According to PBE, In4Al3GaN8 in Pm has a calculated density of 5.612 g/cm3, a mean nearest-neighbour distance of 1.987 Å, a cell parameter a of 5.841 Å, a unit-cell parameter b of 3.349 Å, a c-axis lattice parameter of 10.92 Å and a cell angle beta (conventional cell) of 90.19 deg. According to PBEsol, MgSiO3 in Ibam, No. 72 has a calculated density of 2.366 g/cm3, a mean nearest-neighbour distance of 1.688 Å, a cell parameter a of 9.509 Å, a unit-cell parameter b of 10.79 Å, a c-axis lattice parameter of 5.495 Å and a mean Mg–neighbor distance (4 nearest neighbors) of 1.939 Å. In experiments on MgSiO3 (enstatite, Pbca), the density is 3.21 g/cm³ (specific gravity). At the PBE level, ordered In0.5Ga0.5As0.5Sb0.5 in Pmm2, No. 25 shows a calculated density of 5.309 g/cm3, a mean nearest-neighbour distance of 2.625 Å, a mean In–neighbor distance (4 nearest neighbors) of 2.754 Å and a mean Ga–neighbor distance (4 nearest neighbors) of 2.623 Å. According to PBEsol, Co2NiRuSi8 in I4/mmm, No. 139 has a calculated density of 5.247 g/cm3, a mean nearest-neighbour distance of 2.323 Å, a cell parameter a of 5.370 Å, a c-axis lattice parameter of 11.03 Å, a mean Ni–neighbor distance (8 nearest neighbors) of 2.349 Å and a mean Ru–neighbor distance (8 nearest neighbors) of 2.417 Å. According to r2SCAN, In3Sn in Fm-3m, No. 225 has a calculated density of 7.138 g/cm3, a mean nearest-neighbour distance of 3.271 Å, a cell parameter a of 7.553 Å, a mean In–neighbor distance (8 nearest neighbors) of 3.271 Å and a mean Sn–neighbor distance (8 nearest neighbors) of 3.271 Å. According to r2SCAN, Lu2SO2 in Ima2, No. 46 has a calculated density of 8.422 g/cm3, a mean nearest-neighbour distance of 2.297 Å, a cell parameter a of 9.562 Å, a unit-cell parameter b of 5.838 Å, a c-axis lattice parameter of 5.848 Å and a mean S–neighbor distance (4 nearest neighbors) of 2.673 Å. In the lab, Lu2SO2 (P-3m1) shows a density of 8.9 g/cm³. According to PBEsol, CdZnTe2 in Cm has a calculated density of 5.822 g/cm3, a mean nearest-neighbour distance of 2.673 Å, a cell parameter a of 14.69 Å, a unit-cell parameter b of 4.424 Å, a c-axis lattice parameter of 7.713 Å and a cell angle beta (conventional cell) of 99.80 deg. According to PBEsol, Fe3CoIr3In in Pmmm has a calculated density of 14.09 g/cm3, a mean nearest-neighbour distance of 2.550 Å, a cell parameter a of 3.005 Å, a unit-cell parameter b of 4.229 Å, a c-axis lattice parameter of 8.509 Å and a mean Ir–neighbor distance (8 nearest neighbors) of 2.608 Å. According to LDA, ordered Zn0.5Cd0.5Ni2O4 in F-43m, No. 216 has a calculated density of 6.464 g/cm3, a mean nearest-neighbour distance of 1.933 Å, a cell parameter a of 8.220 Å, a mean Cd–neighbor distance (4 nearest neighbors) of 2.082 Å and a mean Zn–neighbor distance (4 nearest neighbors) of 1.976 Å. At the PBEsol level, HfSn2SiO8 in Pmmm, No. 47 shows a calculated density of 7.034 g/cm3, a mean nearest-neighbour distance of 1.958 Å, a cell parameter a of 3.086 Å, a unit-cell parameter b of 6.580 Å, a c-axis lattice parameter of 6.651 Å and a mean Sn–neighbor distance (6 nearest neighbors) of 2.067 Å. At the PBEsol level, ordered Ba0.5Sr0.5Zr0.5Ti0.5O3 in Pmmm, No. 47 shows a calculated density of 5.738 g/cm3, a mean nearest-neighbour distance of 2.161 Å, a cell parameter a of 4.075 Å, a unit-cell parameter b of 5.713 Å, a c-axis lattice parameter of 5.719 Å and a mean Ba–neighbor distance (12 nearest neighbors) of 2.879 Å. According to PBEsol, ZrSn3O8 in R-3 has a calculated density of 7.046 g/cm3, a mean nearest-neighbour distance of 2.076 Å, a cell parameter a of 7.376 Å, a c-axis lattice parameter of 8.633 Å, a mean Sn–neighbor distance (6 nearest neighbors) of 2.087 Å and a mean Zr–neighbor distance (6 nearest neighbors) of 2.136 Å.